Calculations on monoclinic Ge$_{3}$Si$_{7}$ in Cm (uniaxial strain ∥ [100]: +1.2%) with HSE06@PBE yield a calculated smallest direct gap of 1.297 eV. Calculations on trigonal VS$_{2}$ (vanadium disulfide) in P$\bar{3}$m1 (same cell size and shape as HfS$_{2}$) with PBE+D3(BJ) yield a magnetic moment of 0.3 μB per atom. Calculations on rhombohedral GaAlSb$_{2}$ in R3m ((0001)-plane biaxial strain: +1.5%, cell clamped out of plane) with PET-MAD-S 1.6 (machine-learned potential) (remark: without LO-TO splitting) yield a highest zone-center phonon of 311 cm⁻¹. In the lab, Al0.5In0.5P (alloy, F-43m) shows a smallest direct gap of 2.61 eV (film, 6e+17 carriers per cm³, p-type cladding layer in laser structure, photoreflectance). With B3PW91, we obtain for InAlP2 in P-4m2 (-1% biaxial strain in the (001) plane) a calculated band gap of 2.8 eV. With revPBE, we obtain for cubic Laves phase HfMo$_{2}$ (uniaxial strain ∥ [110]: -0.5%) a density of states within about 0.2 eV of the Fermi level of 0.526 states/eV per atom. With PBEsol, we obtain for Ba2TiTe4 in I4/mmm a volume of 34 Å³ per atom. With PBEsol, we obtain for rutile (titanium dioxide) (uniaxial strain ∥ [001]: -0.75%) an energy relative to the unstrained cell of 0.715 meV/atom and a uniaxial stress, positive in tension of -2.989 GPa. With PBE, we obtain for an atomically thin sheet of TiSeTe an ionization energy of 5.3 eV.